Formula  Space group  System  Theory  Remark  Result  measured
rhombohedral Pd3Ni3Ag2AuSn6  R3, no. 146  (10-10)-plane biaxial strain: +2%  PET-OMAD-S (machine-learned potential)  -  V/N 18.0 Å³/atom  -
rhombohedral Ag2InBiI6  R3, no. 146  -  GGA-PBEsol  -  electron effective mass 0.31 m_e  -
monoclinic SrSnSe2  Cm, no. 8  -  r²SCAN  -  m_h* (harmonic average over directions) 0.153 m_e  -
orthorhombic Ti3V3MoCo  Fmmm, no. 69  -  LDA  doubtful: it includes the strain energy of another functional's geometry  ΔE relative to the R-3 configuration 14.33 meV atom⁻¹  -
triclinic arsenious sulfide  P-1, no. 2  uniaxial [010] strain of +1%  rev-vdW-DF2  -  computed lowest direct bandgap 1.831 eV  unstrained As2S3 (phase not stated): smallest direct gap 2.9 eV (single crystal, 10 K, strong direct-transition edge, optical absorption)
trigonal Ti3S3Se2Te  P3m1, no. 156  -  rev-vdW-DF2  -  ΔH_f -1.10 eV atom⁻¹  -
tetragonal Mn4WIn3  P4/mmm, no. 123  lattice parameters set to Ti4WIn3 values  PBEsol+DMFT  -  computed band-gap energy 0.00 eV  -
tetragonal vanadium digermanide  I4/mmm, no. 139  -  GGA-PBEsol  -  V/N 14.3 Å³/atom  -
orthorhombic CaSO  Imm2, no. 44  -  MACE-MPA-0 (machine-learned potential)  doubtful: it relaxed to a cell whose proportions differ from the given one's by over 8%  lowest optical-branch frequency at the BZ center (negative for an imaginary mode) -37.53 cm⁻¹  -
tetragonal Cu6SbVTe8  P-4m2, no. 115  -  r²SCAN  -  V/N 25.4 Å³/atom  -
tetragonal Rb2SCl4  I4/mmm, no. 139  -  MACE-MPA-0+D3(BJ) (machine-learned potential)  without LO-TO splitting  top zone-centre optical mode 270 cm⁻¹  -
orthorhombic Nb5Ru  Cmmm, no. 65  +1.5% [001]/[100] shear strain  r²SCAN  -  ⟨d_NN⟩ 2.775 Å; minimum first-shell distance around Nb 2.759 Å; longest Nb–X distance (X = first-shell neighbor) 3.340 Å  -
Sc5PdIn4  P4/mmm  -  r²SCAN+SOC  doubtful: the average over energy may be far from the value at the Fermi level itself, and can even change the other way  D(E) averaged from about 0.2 eV below to about 0.2 eV above E_F 0.716 states/eV per atom  -
orthorhombic Mo3WS8  Imm2, no. 44  -  GFN1-xTB (tight binding)  doubtful  m_h* (harmonic average over directions) 1.391 m_e  -
trigonal MgLaNi2Sb2  P-3m1, no. 164  -  PET-OMat-S (machine-learned potential)  -  lowest optical-branch frequency at the BZ center (negative for an imaginary mode) 74.96 cm⁻¹  -
NbSn  I4/mmm  -0.8% uniaxial strain along [001]  r²SCAN  -  D(E) averaged from about 0.2 eV below to about 0.2 eV above E_F 0.646 states/eV per atom; ⟨v_F⟩ 3.544 10⁵ m/s; E(ε) − E(0) 0.878 meV atom⁻¹; σ (uniaxial, tension positive) -1.447 GPa  -